Calculated properties

interstitial F in a non-crystalline In-Ga-Zn mixed oxide (In:Ga:Zn = 1:3:2 by moles of metal), charge state -1, fluoride ion, bond lengths F–Ga 2.00 Å and F–In 2.24 Å by DFT-r2SCAN (remark: a learned potential made the glass) → highest harmonic wavenumber of the defect with the host atoms frozen 351 cm^-1, Bader effective charge of that F -0.80 e
Cl_O in amorphous Ga-Zn oxide (Ga:Zn = 1:2), charge +1, as a chloride ion, with Cl bonded to Ga at 2.24 Å, Zn at 2.38 Å, Zn at 2.77 Å by DFT-r2SCAN (remark: a learned potential made the glass) → highest harmonic wavenumber of the defect with the host atoms frozen 294 cm^-1, Bader effective charge of that Cl -0.63 e